First-principles data

* (010)-oriented ScZrZn₂ surface (space group Cmcm), t_film = 14.0 Å: r2SCAN+D3(BJ)-ATM D(E) averaged from about 0.2 eV below to about 0.2 eV above E_F 0.821 states/eV per atom
* (101̄0)-oriented Pt₂NiAl₄ surface (space group R3̄m), t_film = 3.6 Å: vdW-DF3-opt2 D(E) averaged from about 0.2 eV below to about 0.2 eV above E_F 0.606 states/eV per atom
* (100)-oriented NiSi surface (space group Pmmn), t_film = 4.4 Å: DFT (PBEsol) D(E) averaged from about 0.2 eV below to about 0.2 eV above E_F 0.332 states/eV per atom
* Sc5Si2Te2, (001) film, about 11 Å thick (on the ordered crystal's own axes): DFT-LDA D(E) averaged from about 0.2 eV below to about 0.2 eV above E_F 1.037 states/eV per atom
* ordered Mg₀.₂Zn₀.₈Pt (space group P4/mmm): r2SCAN meta-GGA D(E) averaged from about 0.2 eV below to about 0.2 eV above E_F 0.203 states/eV per atom
* (010)-oriented TaNbMnB₄ surface (space group Imm2), t_film = 8.0 Å: HSE06 hybrid DFT D(E) averaged from about 0.2 eV below to about 0.2 eV above E_F 0.268 states/eV per atom, spin polarisation near the Fermi level -4.62 %, max. atomic spin moment m_s 3.589 Bohr magnetons
* (101̄1)-oriented Fe₄Ni surface (space group R3̄m), t_film = 6.3 Å: r2SCAN+rVV10 D(E) averaged from about 0.2 eV below to about 0.2 eV above E_F 0.850 states/eV per atom, spin polarisation near the Fermi level -64.11 %, max. atomic spin moment m_s 3.143 Bohr magnetons
* Pd8SbTe2, (100) film, about 7 Å thick (on the ordered crystal's own axes), with S for the outermost Te: DFT (PBEsol) D(E) averaged from about 0.2 eV below to about 0.2 eV above E_F 0.522 states/eV per atom
* (010)-oriented Y₂RhSn surface (space group P2₁/m), t_film = 5.8 Å: HSE06 hybrid DFT D(E) averaged from about 0.2 eV below to about 0.2 eV above E_F 0.476 states/eV per atom
* SrRhZn, slab model of the (100) surface, around 9 Å in thickness, indices relative to the ordered structure's axes, outermost Rh exchanged for Ru: DFT (PBEsol) D(E) averaged from about 0.2 eV below to about 0.2 eV above E_F 0.740 states/eV per atom, spin polarisation near the Fermi level -5.31 %, max. atomic spin moment m_s 0.437 Bohr magnetons
* Al2Cu (space group P21/m): DFT (PBEsol) D(E) averaged from about 0.2 eV below to about 0.2 eV above E_F 0.302 states/eV per atom
* (010)-oriented Pd₄CuSn surface (space group C2/m), t_film = 8.6 Å: r2SCAN meta-GGA D(E) averaged from about 0.2 eV below to about 0.2 eV above E_F 0.409 states/eV per atom